Computed values

thermal ALD of Mo on Mo(110) from Mo((CH3)3CN)2(N(CH3)2)2, then HI, then H2, doses: 10 Pa for 2 s then 100 Pa for 10 s then 100 Pa for 10 s, with 5 s purges by a mean-field microkinetic model on optB88-vdW//rev-vdW-DF2 (worse than guessing on published processes) (remark: this model missed its lab check; the model has no sink for the precursor's carbon, so any that stays limits growth; no growth of Mo, with solid C favoured; that may be false, as this functional puts deposition too far uphill) → net Mo growth per cycle (100 °C) 0.00 atoms/nm², net Mo growth per cycle (200 °C) 0.00 atoms/nm², net Mo growth per cycle (300 °C) 0.00 atoms/nm², net Mo growth per cycle (400 °C) 0.00 atoms/nm²